{"compound": "HfO2", "space_group": "Pca21", "system": "La on Hf's site next to Zr on Hf's site, charge 0, spin 1/2, about C1 symmetry, nucleus: O with 1 O at 2.08 Å and 4 Hf at 2.19 to 2.32 Å, 2.08 Å from the atom with the most spin", "method": "HSE06", "remark": "a lower, rearranged state exists; the electron may be partly the host's own", "¹⁷O principal hyperfine coupling constant (smallest in magnitude) [MHz]": -6.10, "intermediate-magnitude principal value of the ¹⁷O hyperfine tensor [MHz]": -6.50, "principal component of A(¹⁷O) with the largest absolute value [MHz]": -200, "core-polarisation term of the isotropic ¹⁷O HFCC [MHz]": 55.3}